We ran hybrid DFT (HSE06) on C substituting for Zn (C_Zn) in MgZnSe₂ (P4̄m2, No. 115) (ordered alloy, chemical potentials referenced to the elemental phases) (remark: not checked against measurements) and found that its energy of defect formation with the Fermi level at the gap centre is 6.84 eV, its equilibrium charge state for a mid-gap Fermi level is 1 e, its formation energy in the +2 charge state with the Fermi level at the valence band maximum is 4.22 eV, its formation energy in the +1 charge state with the Fermi level at the valence band maximum is 5.37 eV, its formation energy in the 0 charge state with the Fermi level at the valence band maximum is 7.13 eV and its formation energy in the -1 charge state with the Fermi level at the valence band maximum is 9.25 eV.
We ran ωB97M-V/SMD//B3LYP-D4 on the first transition state in the aqueous cleavage of the Si-O bond of Si(OH)2F-OH by HF with H3PO4 (3 further explicit waters, etchant at 1 mol/L, its parts already together, associative path; at this point: Si-F forms and H transfer) and found that its Si-O Wiberg bond order (bond to the leaving group) is 0.74, its IAO partial charge of the central Si is 1.98 e, its net atomic charge of the leaving O from IAO population analysis is -0.89 e and its WBI of the forming Si–F bond is 0.17.
We ran hybrid DFT (HSE06) on a complex of hydrogen with germanium-site boron close to where GeO₂ meets (001)-oriented Ge (in the germanium, 3.6 Å away from interface 1) (remark: one site in one model; this method missed its lab check) and found that its A_iso(73Ge) of the atom with the highest spin population, q = -1 is -159.8 MHz.
We ran transition-state theory on RPBE with r2SCAN+rVV10's prefactor on a single Co adatom on two layers of pseudomorphic Cu on Ir(111) (remark: not checked against measurements; the added element's arrangement is assumed; only a scale, as the barrier is under 3 kT) and found that its rate constant k_hop(25 °C) per path, easiest direction is 1.1e+12 s⁻¹, its rate constant k_hop(100 °C) per path, easiest direction is 1.5e+12 s⁻¹, its rate constant k_hop(250 °C) per path, easiest direction is 2e+12 s⁻¹ and its rate constant k_hop(400 °C) per path, easiest direction is 2.4e+12 s⁻¹.
We ran PBEsol on HSE06 geometries on Ir substituting for Zn (Ir_Zn) in wurtzite zinc oxide (charge 0, spin 3/2, about C3v symmetry, nucleus: Zn with 4 O at 1.97 Å, 3.31 Å from the atom with the most spin, mean of 3 alike) (remark: the isotropic part lacks core polarization) and found that its a_iso(⁶⁷Zn) is 0.69 MHz and its axial component (A∥ − A_iso)/2 of the ⁶⁷Zn hyperfine tensor is -0.19 MHz.
When a surface N atom (bonded to 4 Ta, and to Al of the adsorbate; 0.2 Å above the adsorbate-free surface's top heavy atom) beside intact adsorbed AlMe2Cl on distorted cubic TaN(100) without adsorbates (surface coverage 0.65 nm⁻²) is calculated with r2SCAN+rVV10 (remark: the thin slab distorts; the surface is metastable, as it has a lower form), the d_min(N–Ta) is 2.14 Å, the longest N-Ta bond distance is 2.33 Å and the d(N–Al_ads) is 1.86 Å.
When vacancy-mediated Nb diffusion on the Ta sublattice in tantalum (Im3̄m, No. 229) (path: the lowest for long-range travel) is calculated with RPBE (remark: a rival form or path lies close; the same calculation in PBEsol missed its lab check), the minimum eigenvalue of ΔPij = Pij(saddle) − ⟨Pij(ground state)⟩, averaged over orientations, P being the elastic dipole tensor (positive for expansion) is -2.9 eV, the middle eigenvalue of ΔP = P_saddle − ⟨P_ground state⟩, with ⟨ ⟩ the average over orientations (positive for lattice expansion) is 2.3 eV and the max. principal value of the migration dipole tensor, transition state minus orientational average of the ground state (> 0 for expansion) is 3.1 eV.
When cleavage fracture on a (0001) plane decorated with Nb_Ru substitutional defects in ruthenium (P6₃/mmc, No. 194) (Γ_Nb = 3.95 nm⁻² (1 per 4 primitive 2D cells), cell charge q = 0, cleaved between atomic planes spaced by 2.13 Å) is calculated with DFT (r2SCAN), the traction at a rigid opening displacement of 2.2 Å is 7.87 GPa.
When the Sr–Sr complex (Sr_Hf–Sr_Hf) in hafnium oxide (Pca2₁, No. 29) (charge 0, spin 1, about C1 symmetry, nucleus: Hf with 7 O at 2.02 to 2.27 Å, 4.01 Å from the atom with the most spin) is calculated with DD-PBE0 on HSE06 geometries (remark: the electron may be partly the host's own), the site spin magnetisation (Voronoi-cell integration) is 0.011 electrons.
When an additional B atom in a-TiN (in one cell, at the most stable site, with nearby atoms N 1.49, Ti 2.14, Ti 2.23, Ti 2.33, Ti 2.38, Ti 2.56, Ti 2.73 Å away, without zero-point energy) is calculated with PBEsol on rescaled r2SCAN geometries (remark: not checked against measurements; the glass itself settled at a site, which makes this unsure; a most stable site has a host atom moved to another place, and a lower one may have been missed; a learned potential made the glass), the solution energy at the most stable site per atom, relative to α-rhombohedral B is -0.12 eV.
We ran r2SCAN+rVV10 on monoclinic (P21/c) HfO2 with La on 6.25% of the cation sites and compensating vacancies on 1.56% of the O sites (clamped to the polar phase's (001) plane at 0% biaxial strain, in its own lowest orientation, one quasi-random Hf30La2O63 cell) and found that its effective coordination number of La is 6.1, its mean interatomic distance from La to its bonded neighbors is 2.357 Å, its effective coordination number of Hf is 6.6, its mean interatomic distance from Hf to its bonded neighbors is 2.125 Å, its effective coordination number of O is 3.3 and its mean interatomic distance from O to its bonded neighbors is 2.131 Å.
When an S atom (bonded to O) of intact adsorbed SOCl2 on clean TiN(100) slab (surface coverage 0.86 nm⁻²) is calculated with PBEsol ΔSCF on r2SCAN+rVV10 geometries (remark: its lab check passed, but had no case like this; partly dissociated, with a bond stretched by over 18%; at best metastable, as a reacted form is lower), the S 2p3/2 BE (vs. EF, one-point calibration to experiment) is 162.70 eV.
When an ordered monolayer of the amine C4H11N (R-NH2 → RNH2*, R = butyl) on clean Cu(110) single-crystal surface (areal density 4.46 nm⁻², 2-molecule supercell) is calculated with rev-vdW-DF2, the tail gauche bond count is 0 per cell, the mean number of surface anchoring bonds is 1 per molecule and the mean molecule–substrate nitrogen–copper bond distance is 2.10 Å.
We ran HISS on the vacancy–Ga complex (V_Si–Ga_Si) in 4H-silicon carbide (at the h site of Si and the k site of Si, spin moment 3 μB in charge state -2 and 2 μB in charge state -3) (remark: the spin is unsure; the pair isn't bound at some charges) and found that its offset ΔQ of the potential energy curve minima for charge states -2 and -3 is 0.75 amu^½ Å and its maximum atomic displacement between charge states -2 and -3 is 0.06 Å.
We ran r2SCAN molecular dynamics on the recoil ejection of SO from the surface of monolayer of MoS2, then modified (S replaced by 2 O: 2.9 per nm²) (T = 0 K, supercell area 1.40 nm², one trajectory following a 2.449 eV outward normal recoil of the whole SO species, with its S atom 0.87 Å deeper than the topmost atom and 2 S–O bonds to the surface) (remark: may be off, as the trajectory didn't conserve energy well) and found that its ejection angle from the surface normal as the SO₂ clears the surface is 34 °, its translational kinetic energy of SO₂ parallel to the surface at the moment of escape is 0.08 eV, its internal kinetic energy of SO₂ at the moment of escape is 0.10 eV, its lattice kinetic energy as the departing SO₂ clears the slab is 0.50 eV and its maximum atomic displacement in the slab as the SO₂ clears the surface is 1.21 Å.
When an In atom (bonded to 6 O; to 5 O without the defect; 3.60 Å from the defect) at interstitial H (charge -1; as H on metal; nearest metals Zn at 1.7 Å, Zn at 1.9 Å, In at 2.3 Å, Ga at 2.4 Å and Zn at 3.1 Å) in amorphous In-Ga-Zn oxide (In:Ga:Zn = 5:1:3) is calculated with DFT (r2SCAN) (remark: such values missed their lab check, which had only other elements; a learned potential made the glass; usually not the lowest form at this charge), the ¹¹⁵In NMR quadrupolar coupling parameter C_Q is 145 MHz and the electric-field-gradient (EFG) asymmetry η is 0.84.
When Os substituting for Ti (Os_Ti) in rutile (titanium dioxide) (net magnetization 3 μB (q = +1), 2 μB (q = 0)) is calculated with DD-r2SCAN (remark: depends on the cell's size; the host also self-traps holes; such values missed their lab check), the emission FWHM at 0 K for hole capture in charge state 0 is 0.52 eV.
We ran DFT (PBEsol) on the band of the symmetric N-H stretch of NH2 bonded to Si (one mode per cell) at the reacting site after the step NH3(g) → NH2* + H* (at two bonded surface atoms (bare Si and bare Si)) on (110)-oriented silicon with hydrogen surface termination outside the reaction site (slab model with a cell area of 1.3 nm²) (remark: not checked against measurements; the product may have lower forms) and found that its infrared intensity per cell for polarization perpendicular to the surface is 0.7 km/mol.
We ran hybrid DFT (HSE06) on S on O's site next to Zr on Si's site in alpha-quartz SiO2 (P3221) (charge -1, spin 1/2, about C1 symmetry, nucleus: Zr with 3 O at 1.97 to 2.00 Å and 1 S at 2.47 Å, part of the defect and with the most spin) (remark: not checked against measurements) and found that its ⁹¹Zr quadrupole coupling constant CQ is -48.0 MHz and its EFG asymmetry (Vxx − Vyy)/Vzz is 0.75.
We ran r2SCAN on HSE06 geometries on B on Al's site next to Ge on Al's site in wurtzite AlN (P63mc) (charge 0, spin 1/2, about C1 symmetry, nucleus: Al with 4 N at 1.88 to 1.90 Å, 6.12 Å from the atom with the most spin) (remark: this charge is never the stable one; rough, as it's sensitive to the k-mesh; the isotropic part lacks core polarization) and found that its a_iso(²⁷Al) is 40.7 MHz and its axial part b of the aluminum-27 hyperfine interaction (A∥ = A_iso + 2b) is 1.18 MHz.
When the reaction CuCl* → Cu* + Cl* on Al-terminated θ-CuAl₂(001) precovered with 5.5 Cu per nm² (periodic surface cell of 1.46 square nanometres) is calculated with harmonic transition-state theory on rev-vdW-DF2 (remark: this method missed its lab check on clean surfaces' barriers; an adsorbed state may be short-lived; the layer has a lower arrangement that the search missed; the surface itself rearranges; the layer rearranges into a lower form than its reference; a lower path, on which other bonds change too, may exist), the log10(kf/s⁻¹) at 200 °C is 9.9, the log10(kf/s⁻¹) at 300 °C is 10.4 and the log10(kf/s⁻¹) at 400 °C is 10.7.
We ran r2SCAN+rVV10 on the etch step COF2(g) → COF (on 1 O) + F (on 1 Ge) (COF2 breaking its C-F bond) on rutile-structured GeO₂ (110) surface without adsorbates (lateral cell size: 1.07 nm²) (remark: sensitive to the slab's thickness) and found that its scissile F–C bond length in the transition structure is 1.57 Å and its transition-state imaginary frequency ν‡ (lower limit) is 309 cm^-1.
When a vacancy of In next to interstitial H in InGaZnO4 (P2/m) (with its cations ordered, on the In site with 6 O neighbours at a mean 2.19 Å, net spin 1 μB at charge -1 and 0 μB at charge -2) is calculated with HISS (remark: this method missed its lab check), the (-2/-1) CTL above the VBM is 1.85 eV and the (-2/-1) CTL below the CBM is 2.19 eV.
When N on O's site next to N on O's site in theta-Al2O3 (C2/m) (charge +1, spin 1/2, on the O site with 3 Al at a mean 1.79 Å and the O site with 3 Al at a mean 1.79 Å, about C2h symmetry, nucleus: Al with 3 O at 1.73 to 1.76 Å and 1 N at 1.99 Å, 1.99 Å from the atom with the most spin, mean of 4 alike) is calculated with hybrid DFT (HSE06) (remark: this charge is never the stable one), the quadrupole coupling constant CQ(²⁷Al) is 13.2 MHz, the EFG asymmetry (Vxx − Vyy)/Vzz is 0.65, the site spin magnetisation (Voronoi-cell integration) is 0.031 electrons, the s-orbital spin population in the atom's PAW sphere is 0.005 electrons, the p-orbital spin population in the atom's PAW sphere is 0.015 electrons and the atomic d spin population ρd (PAW sphere) is 0.006 electrons.